Calculated properties

Formula	Space group	Case	Theory	Result
rhombohedral intermetallic CoNiAl6 (11-20)	R3m	slab thickness = 6.9 Å	r²SCAN	D(E) averaged from about 0.2 eV below to about 0.2 eV above E_F 0.504 states/eV per atom; spin polarization around the Fermi energy -30.89 %; maximum atom-resolved spin moment 1.935 μ_B
hexagonal scandium silver telluride (Sc6AgTe2)	P-62m	(10-10) surface plane, slab thickness = 13.5 Å	HSE06	D(E) averaged from about 0.2 eV below to about 0.2 eV above E_F 0.813 states/eV per atom
rhombohedral niobium disulfide (NbS2)	R3m	-	vdW-DF2	D(E) averaged from about 0.2 eV below to about 0.2 eV above E_F 0.843 states/eV per atom
CoPtCu	I4mm	(100) surface, 10.6 Å film	N12	D(E) averaged from about 0.2 eV below to about 0.2 eV above E_F 1.170 states/eV per atom; spin polarization around the Fermi energy -68.68 %; maximum atom-resolved spin moment 1.780 μ_B
tetragonal intermetallic TiRhCu2 (100)	I4/mmm	slab thickness = 7.1 Å	rVV10	D(E) averaged from about 0.2 eV below to about 0.2 eV above E_F 0.648 states/eV per atom
FeCo2Ni	R3m	(11-20) surface, 4.9 Å film	r²SCAN	D(E) averaged from about 0.2 eV below to about 0.2 eV above E_F 0.721 states/eV per atom; spin polarization around the Fermi energy -51.83 %; maximum atom-resolved spin moment 3.254 μ_B
tetragonal hafnium niobium carbide (Hf2NbC3)	I4/mmm	(001) surface plane, slab thickness = 6.8 Å	r²SCAN	D(E) averaged from about 0.2 eV below to about 0.2 eV above E_F 0.240 states/eV per atom
tetragonal intermetallic ZrPd2Al5 (100)	I4/mmm	slab thickness = 4.1 Å	PBEsol	D(E) averaged from about 0.2 eV below to about 0.2 eV above E_F 0.664 states/eV per atom
Ti2MoGe6	C222	(001) surface, 13.4 Å film	rMS-RPBEl	D(E) averaged from about 0.2 eV below to about 0.2 eV above E_F 0.664 states/eV per atom
tetragonal Pt5NiGeSi2	I-4m2	-	HISS	D(E) averaged from about 0.2 eV below to about 0.2 eV above E_F 0.223 states/eV per atom
Heusler Rh2CuSn	Fm-3m	-	v2-sregTM	D(E) averaged from about 0.2 eV below to about 0.2 eV above E_F 0.392 states/eV per atom; mean Fermi velocity ⟨v_F⟩ 5.185 10⁵ m/s
tetragonal intermetallic SrSc2In3 (101)	P4/mmm	slab thickness = 6.9 Å	PBEsol	D(E) averaged from about 0.2 eV below to about 0.2 eV above E_F 0.853 states/eV per atom